Task: estimate the r²SCAN+rVV10 result for WN(10-10) on an AlInAs2(112) [zincblende (110)] substrate (remark: this method failed a lab check: work of separation).
Answer: work per unit area to separate the interface into two free surfaces 0.68 J m⁻²

Task: estimate the r²SCAN+rVV10 result for Pnma SrSnO3(001) on P-4m2 Ga2AsP(100) [zincblende (110)].
Answer: work per unit area to separate the interface into two free surfaces 1.40 J m⁻², shortest nearest-neighbor distance across the interface 1.95 Å and interfacial dipole energy -1.17 eV

Q: What does r²SCAN+rVV10 give for Cu3Au(111) on MoC(10−11) (tungsten carbide structure)?
A: The reversible work per unit area to separate the interface into two free surfaces is 2.99 J m⁻², the effective work of adhesion min(W_sep, 2γ_metal) is 2.99 J m⁻², the equilibrium contact angle is 33 deg and the interfacial distance is 2.09 Å.

Q: What does r²SCAN+rVV10 give for YIr2(110) on a NbSb2(20-1) substrate?
A: The work per unit area to separate the interface into two free surfaces is 3.05 J m⁻², the shortest nearest-neighbor distance across the interface is 2.53 Å and the work function of YIr2 minus that of NbSb2 is -0.28 eV.

Q: What does r²SCAN+rVV10 give for Cu(111) on a NbB(111) (CrB structure) substrate?
A: The reversible work per unit area to separate the interface into two free surfaces is 3.65 J m⁻², the effective work of adhesion min(W_sep, 2γ_metal) is 3.65 J m⁻², the equilibrium contact angle is 14 deg and the interfacial distance is 1.68 Å.

Q: What does r²SCAN+rVV10 give for Ir(001) on Mo2N(001) (anti-anatase structure) (remark: this method failed its lab check)?
A: The reversible work per unit area to separate the interface into two free surfaces is 4.85 J m⁻², the effective work of adhesion min(W_sep, 2γ_metal) is 4.85 J m⁻² and the equilibrium contact angle is 69 deg.

Q: What does r²SCAN+rVV10 give for Pnma LaFeO3(001) on P-62m CaP(10-10)?
A: The work per unit area to separate the interface into two free surfaces is 2.10 J m⁻², the shortest nearest-neighbor distance across the interface is 2.21 Å and the interfacial dipole energy is 1.00 eV.

Task: estimate the r²SCAN+rVV10 result for CdSnP2(110) on an InGaP2(100) [zincblende (110)] substrate.
Answer: reversible work per unit area to separate the interface into two free surfaces 1.75 J m⁻², distance between the closest film and substrate atoms 2.34 Å and dipole at the interface -0.20 eV

Q: What does r²SCAN+rVV10 give for Si3Ge(112) [diamond structure (110)] on a SnTe(110) substrate?
A: The work per unit area to separate the interface into two free surfaces is 1.21 J m⁻², the shortest nearest-neighbor distance across the interface is 2.57 Å and the interfacial dipole energy is 0.43 eV.

Task: estimate the r²SCAN+rVV10 result for tetragonal MoO2(100) on a MnPt(101) substrate.
Answer: work per unit area to separate the interface into two free surfaces 1.49 J m⁻², shortest nearest-neighbor distance across the interface 1.95 Å and work function of MoO2 minus that of MnPt 1.24 eV

Q: What does r²SCAN+rVV10 give for BaHBr(001) on a Sr2TiO4(001) substrate?
A: The work per unit area to separate the interface into two free surfaces is 0.27 J m⁻², the shortest nearest-neighbor distance across the interface is 3.37 Å and the interfacial dipole energy is 0.30 eV.

Task: estimate the r²SCAN+rVV10 result for Rh(111) on a ZnF2(100) (rutile structure) substrate (remark: this method failed a lab check: a work of adhesion's change between two substrates).
Answer: reversible work per unit area to separate the interface into two free surfaces 0.76 J m⁻², effective work of adhesion min(W_sep, 2γ_metal) 0.76 J m⁻² and equilibrium contact angle 136 deg